DFT results

compound, space group, case, theory, remark, result
zinc-blende SiGe, F-43m, "vacancy of Si next to interstitial H, an ordered alloy, charge -3, atom: Si with 4 Ge at 2.40 to 2.42 Å, 3.8 Å from the defect", r2SCAN ΔSCF, such values missed their lab check; one k-point can split like atoms by about 0.3 eV; the frozen core may make Si's shifts 10 to 20% too large, core-level Si 2p binding-energy shift (relative to the perfect crystal) -0.92 eV; initial-state part of the Si 2p shift (relative to the perfect crystal) -0.90 eV; final-state (screening) part of the Si 2p shift (relative to the perfect crystal) -0.02 eV
gaseous Y(NH2), -, name: amidoyttrium, ωB97M-V//ωB97X-D3(BJ), not checked against measurements, vertical ionization energy 6.10 eV; adiabatic ionization energy 6.08 eV
hafnium-doped wurtzite Al0.67Sc0.33N (6.25% of the cation sites) with 2.08% compensating cation vacancies, -, "stress-free, Al28Sc16Hf3N48 SQS supercell, one configuration, monodomain", r2SCAN+rVV10, -, clamped-ion piezoelectric constant e33 -0.46 C/m²; internal-strain part of the piezoelectric constant e33 3.16 C/m²; clamped-ion elastic constant C33 358 GPa
otherwise clean Si(001)-2×1 with in-plane strain ε∥ = +1.5%, -, "reaction SiH2Cl* → SiH2* + Cl* (decomposition of an adsorbed fragment; the group's Cl moves to a surface Si atom that is three or more bonds from its site, and its Si atom bonds to a surface Si atom that is two bonds from its site) at the two atoms of one dimer (Si-SiH2Cl and Si-Cl), lateral cell area of 2.44 nm²", rev-vdW-DF2//r2SCAN+rVV10, r2SCAN+rVV10 missed its lab check on barriers; a bare dimer is flat rather than buckled in some state; on this stretched face a flat dimer may be lower; the path was followed in a higher electronic state, activation barrier (from the start of the path) 0.75 eV; reverse barrier 1.09 eV; overall barrier (largest rise from any state to a later one) 0.75 eV
"In-Ga-Zn oxide (amorphous, 2:2:1 metal atomic ratio)", -, "O atom (bonded to 3 In and 1 Ga at 1.83 to 2.49 Å), no defects, quench #8", LAK on r2SCAN geometries, "such values missed their lab check; a learned potential made the glass; the sign means little, as η is near 1", quadrupole coupling C_Q of ¹⁷O -2.52 MHz
C-precovered Mo(321) (9.0 C per nm²) with adsorbed CN, -, lateral cell area: 1.11 nm², r2SCAN+rVV10//rev-vdW-DF2, "the same calculation in rev-vdW-DF2 missed its lab check on clean surfaces; the surface itself rearranges; the layer rearranges into a higher form than its reference, and a lower one may exist; the search may have missed a lower arrangement of the layer; may include a further rebuilding of the surface", "formation energy (against CH4(g), NH3(g) and H2(g)) 1.21 eV; change in adsorption energy from the clean surface (positive if weaker) 0.74 eV"
monoclinic hafnium oxide, -, "N_O center, global-minimum configuration found for each charge state", r2SCAN, not checked against measurements, transition level above valence band (+4/+2) 0.43 eV; pressure coefficient of the transition level's height above the valence band (+4/+2) -18 meV/GPa; pressure coefficient of the transition level's depth below the conduction band (+4/+2) 23 meV/GPa
ReLu2C2, Pnma, "DFT-r2SCAN optimised structure, b0 < a0 < c0", LAK, -, ballistic conductance per area (across the (111) plane) 0.322 ×10¹⁵ S/m²
P63mc ZnO containing 1.2×10²¹ cm⁻³ of La_Zn substitutional defects (2.78% of Zn sites), -, "periodic dopants in the neutral charge state, lattice vectors of the r2SCAN-relaxed undoped host, spin-orbit effects omitted", TASK on r2SCAN geometries, not checked against measurements, number of free electrons per dopant 1
polar orthorhombic (Pca21) HfO2 with Te on 6.25% of the cation sites, -, "0 GPa, one Hf30Te2O64 quasirandom supercell, spatially uniform +P to −P switching, cross-plane oxygen motion through Pbcm", r2SCAN+rVV10, not checked against measurements, "switching barrier 175.9 meV per formula unit; energy of the reversed state relative to the start, with the dopants left in place 0.1 meV per formula unit; spontaneous polarization (half the charge switched along c) 71.5 μC/cm²"
non-crystalline In2O3, -, "In atom (bonded to 5 O; 3.59 Å from the defect) at an O vacancy holding two H (charge 0; as two H on metals; the missing O was bonded to 4 In; nearest metals In at 2.0 Å, In at 2.1 Å, In at 2.9 Å, In at 3.2 Å and In at 3.6 Å)", r2SCAN, "such values missed their lab check, which had only other elements; a learned potential made the glass; the structure isn't a minimum in HSE06", quadrupole coupling C_Q of ¹¹⁵In 284 MHz; field-gradient asymmetry η 0.23
tetragonal (P42/nmc) Hf0.5Zr0.5O2 with Ge on 6.25% of the cation sites, -, "clamped to the polar phase's (001) plane at -2% biaxial strain, in its own lowest orientation, one quasi-random Hf15Zr15Ge2O64 cell", r2SCAN+rVV10, -, mean Bader charge of Ge 2.50 e; mean Bader charge of Hf 2.73 e; mean Bader charge of Zr 2.70 e; mean Bader charge of O -1.35 e
OH⁺ + As(OH)2 + 2e⁻ fragmentation channel of gas-phase As(OH)3 under electron impact, -, -, PBE0-D3(BJ)//ωB97X-D3(BJ), not checked against measurements, thermochemical threshold energy at 0 K 16.73 eV
"(111) face of TiN with a full O adlayer, one-third H-capped, occupying the positions of the missing next N layer", -, "O atom (bonded to O, and to Ti of the surface; one of 2 alike) of intact adsorbed O2, θ = 1.08 nm⁻²", PBEsol ΔSCF on r2SCAN+rVV10 geometries, "its lab check passed, but had no case like this; an idealized termination; at best metastable, as a reacted form is lower; a bond of the surface opens", "core-level O 1s binding energy (from the Fermi level, calibrated to one measured line) 531.47 eV"
Σ73 (11 5 0)[001] symmetric tilt grain boundary in bcc W, -, -, RPBE, the same calculation in r2SCAN missed its lab check, grain boundary energy 2.715 J/m²
non-crystalline InGaZnO4, -, "O atom (bonded to 1 In, 1 Ga and 1 Zn; 2.52 Å from the defect) at interstitial H (charge +1; as a hydroxyl; nearest metals Ga at 2.4 Å, Zn at 2.5 Å, Zn at 2.7 Å, Zn at 2.8 Å and Ga at 2.9 Å)", r2SCAN, "not checked against measurements; a learned potential made the glass; includes a lasting rearrangement of the glass; without the cell's charged background, about 0.2 eV higher per unit of positive charge; with the core hole its sign may differ", initial-state O 1s binding-energy shift (relative to its element's mean in the defect-free film) -0.04 eV; initial-state O 1s binding-energy shift (relative to the same atom without the defect) -0.03 eV
WSi2 (tungsten disilicide), I4/mmm, interstitial tantalum (Ta_i) diffusion, RPBE on r2SCAN geometries, not checked against measurements, "migration barrier (within the (001) plane) 1.91 eV; upper bound on the migration barrier (in all three dimensions) 3.63 eV; energy of the true interstitial above the lowest form, where it takes a host atom's site 0.53 eV; migration barrier as a true interstitial, never resting on a host atom's site 1.45 eV"
gas-phase dissociative electron attachment e⁻ + PHMe2 → PHMe + CH3⁻, -, -, r2SCAN-D4//ωB97X-D3(BJ), not checked against measurements, thermochemical threshold energy at 0 K 2.92 eV
amorphous In-Ga oxide (In:Ga = 1:2), -, "O atom (bonded to 1 In and 2 Ga; 2.65 Å from the defect) at an O vacancy holding one H (charge -1; as H on metal; the missing O was bonded to 2 In and 2 Ga; nearest metals Ga at 1.9 Å, Ga at 2.4 Å, In at 2.5 Å, In at 2.6 Å and In at 2.7 Å)", r2SCAN, "such values missed their lab check; a learned potential made the glass; metals trap two of the electrons, and in HSE06 such forms are almost never as stable as charge +1", quadrupole coupling C_Q of ¹⁷O 5.55 MHz; field-gradient asymmetry η 0.25
TiSi2 (titanium disilicide), Fddd, "isolated 0.21 nm thick (001) slab, 1 monolayer at 300 K, current in the [1-10] direction, setting with a shortest and c longest", PBEsol on rescaled r2SCAN geometries, not checked against measurements, ballistic conductance per width 3.61 G₀/nm; ballistic conductance per cross-sectional area 1.32 ×10¹⁵ S/m²; ratio to the bulk's ballistic conductance per area 2.11; ratio to the bulk's conductivity (at the same constant relaxation time) 1.72; share of the ballistic conductance in the majority spin channel 44 %
MgO (magnesium oxide), Fm-3m, "C_O center, q = +4, C relaxed off-site to a vacancy–interstitial-like geometry, no electron–phonon scattering, defect density 1e20 cm⁻³", r2SCAN + T-matrix and Boltzmann transport, this method missed its lab check on dopants that give free carriers; the defect's scattering is probably a little low, lattice thermal conductivity at 300 K (free paths limited by boundaries to 20 nm) 13.3 W/(m K); lattice thermal conductivity at 300 K (free paths limited by boundaries to 100 nm) 19.1 W/(m K); lattice thermal conductivity at 300 K (free paths limited by boundaries to 1000 nm) 25.3 W/(m K)
the second transition state in the aqueous cleavage of the Si-N bond of Si(NH2)3-NH2 (a cluster model of silicon nitride) by water (helped by ethylenediamine), -, "3 further explicit waters, etchant at 1 mol/L, associative path; at this point: H transfer", B3LYP-D4/C-PCM, -, Si-N distance (bond to the leaving group) 1.920 Å; magnitude of the imaginary frequency 1012 cm-1
hydrogen interstitial (H_i) in a-In-Ga-Zn-O with In:Ga:Zn = 1:3:6, -, -, HSE06 (relaxed in HSE06), a learned potential made the glass; not checked against measurements; the RPA puts such levels lower in energy, "standard deviation over sites of the transition level (+1/-1, counting only the hydride at -1) 0.19 eV"
the gas-phase dissociative electron attachment e⁻ + SiH2F → SiHF + H⁻, -, -, PBE0-D3(BJ)//ωB97X-D3(BJ), not checked against measurements, thermochemical threshold energy at 0 K 1.97 eV
gas-phase reaction between SiCl(CH3)3 and SiCl2 yielding the insertion product CH3Si(CH3)2SiCl3, -, -, ωB97X-D3(BJ), -, Hirshfeld charge on the less positive Si at the reaction site in the product 0.25 e; Hirshfeld charge on the more positive Si at the reaction site in the product 0.29 e
SbHBr + H⁻ channel of DEA to gaseous SbH2Br, -, -, B2GP-PLYP-D3(BJ)//ωB97X-D3(BJ), not checked against measurements, thermochemical threshold energy at 0 K 2.08 eV
amorphous In-Ga oxide (In:Ga = 1:5), -, "O atom (neighbours Ga at 1.84 Å (which has 5 O), Ga at 1.86 Å (4 O), Ga at 2.06 Å (5 O); 2.51 Å from the defect) at interstitial H (charge -1; as H on metal; nearest metals Ga at 1.6 Å, Ga at 2.6 Å, Ga at 3.1 Å, Ga at 3.2 Å and Ga at 3.3 Å)", HSE06 ΔSCF on r2SCAN geometries, "not checked against measurements; a learned potential made the glass; usually not the lowest form at this charge; without the cell's charged background, about 0.2 eV higher per unit of positive charge", core-level O 1s binding-energy shift (relative to its element's mean in the defect-free film) -0.17 eV
polar orthorhombic (Pca21) Hf0.5Zr0.5O2 with Sn on 18.8% of the cation sites, -, "fully relaxed, one Hf13Zr13Sn6O64 special quasirandom structure (SQS), single-domain, x_1 along the long axis and x_3 along P, with P referenced to fluorite", r2SCAN, not checked against measurements, elastic constant C44 87 GPa; elastic constant C55 55 GPa; elastic constant C66 110 GPa
an isolated pair of neutral Ar and Ti atoms, -, "lowest electronic state found, head-on collision, by centre-of-mass energy", scalar-relativistic PBE0, not checked against measurements, distance of closest approach (at 1000 eV) 0.4736 Å; distance of closest approach (at 3000 eV) 0.3103 Å
wurtzite-structure ZnO with 4.17% of its cation sites occupied by Mg, -, "stress-free, Zn46Mg2O48 SQS supercell, one configuration, monodomain", PBEsol, not checked against measurements, elastic constant C11 202 GPa; elastic constant C12 123 GPa; elastic constant C13 109 GPa; elastic constant C33 214 GPa; elastic constant C44 37 GPa
Al3Sc, Pm-3m, "Mg on Al's site at the superlattice intrinsic stacking fault on (111), with a shift of 1/3[-1-12]", r2SCAN, -, Bader charge of Mg (on the site nearest the fault plane) 1.47 e; distance from Mg to its nearest atom (on the site nearest the fault plane) 2.821 Å; Bader charge of Mg (far from the fault) 1.47 e; distance from Mg to its nearest atom (far from the fault) 2.903 Å; relaxation volume (far from the fault) 5.8 Å³
atomic Br adsorbed on Al-terminated Al3Ti(110), -, -, r2SCAN+rVV10//rev-vdW-DF2, the same calculation in rev-vdW-DF2 missed its lab check, adsorption energy (negative if bound) -3.28 eV; formation energy (against HBr(g) and H2(g)) -1.59 eV